Simulation summary

PtSSe (Se-Pt-S from the bottom) on HfS2 bilayer midway between AbC AbC and AbC BcA stacking, stacking notation starts at the bottom, capitals mark anions, common in-plane lattice imposed on the layers by optB86b-vdW (remark: not checked against measurements; sensitive to the choice of valence shells) → relative energy with respect to AbC AbC stacking 23.99 meV per unit cell, van der Waals gap (distance between facing atomic planes) 3.141 Å
SnSSe (Se-Sn-S from the bottom) on HfSe2 bilayer in AbC BcA stacking, stacking notation starts at the bottom, capitals mark anions, common in-plane lattice imposed on the layers by r2SCAN+rVV10 (remark: not checked against measurements) → relative energy with respect to AbC AbC stacking 11.90 meV per unit cell, van der Waals gap (distance between facing atomic planes) 3.228 Å, potential step ΔV (upper minus lower vacuum) -367.8 mV, interlayer C-mode frequency (rigid-layer approximation) 12.0 cm-1, rigid-layer breathing mode frequency 27.6 cm-1, net number of electrons transferred per unit area from the lower layer to the upper layer 2.10 ×10¹² cm⁻²